HSE06 run on N interstitial near the amorphous SiO2/amorphous InGaZnO4 interface, 1.8 Å into the amorphous InGaZnO4 from interface 2, bonded to 1 Ga + 2 O at charge +3, bonded to 1 In + 1 O + 1 Si + 1 Zn at charge -1 (remark: one site in one model; the glass itself may hold the carrier; this method missed its lab check; includes rebonding) finished: E − EV of amorphous InGaZnO4 for the vertical +1 → 0 transition = 3.52 eV, E_rel (q: +1 → 0, after the vertical transition) = 1.62 eV, E − EV of amorphous InGaZnO4 for the vertical 0 → +1 transition = 0.48 eV, E_rel (q: 0 → +1, after the vertical transition) = 1.43 eV, offset ΔQ of the potential energy minima in the configuration coordinate diagram, +1/0 = 5.0 amu^½ Å